phenacite-type Ge3N4, +2.4% biaxial strain in the (0001) plane by PW91 (remark: doubtful) => hole eff. mass (directional harmonic avg.) 2.677 m_0
monoclinic CdMnSe2 (Pm), +3% biaxial strain in the (100) plane, other dimensions held by DFT (PBEsol) (remark: doubtful) => hole eff. mass (directional harmonic avg.) 0.355 m_0
monoclinic SnSi3O8 (C2/m), -1% biaxial strain in the (010) plane by DFT (PBE) => hole eff. mass (directional harmonic avg.) 1.346 m_0, energy relative to the unstrained structure 2.577 meV atom⁻¹, ⟨σ_∥⟩ (tension positive) -4.284 GPa
orthorhombic AgTlTeO3 (Iba2), +3.38% shear strain between [100] and [010] by DFT (PBE) => hole eff. mass (directional harmonic avg.) 4.106 m_0
monoclinic SnGeSiN4 (Pm), +5.4% shear strain between [010] and [001] by DFT (PBE) (remark: doubtful: the k-points may have missed a band edge, or a crossing of bands) => hole eff. mass (directional harmonic avg.) 1.551 m_0
tetragonal Li4SnO4 (I4/m) by DFT (PBEsol) (remark: doubtful) => hole eff. mass (directional harmonic avg.) 4.870 m_0
CaMg2N2 (P-3m1) by r2SCAN+D4 => hole eff. mass (directional harmonic avg.) 0.588 m_0, G_H 83.87 GPa, modulus of elasticity (Hill average) 201.5 GPa, elastic stiffness coefficient c11 235.8 GPa, elastic stiffness coefficient c12 66.01 GPa
trigonal LaYSc2O6 (P-3m1), +2% biaxial strain in the (10-10) plane by DFT (PBE) => hole eff. mass (directional harmonic avg.) 1.632 m_0, energy relative to the unstrained structure 6.974 meV atom⁻¹, ⟨σ_∥⟩ (tension positive) 3.974 GPa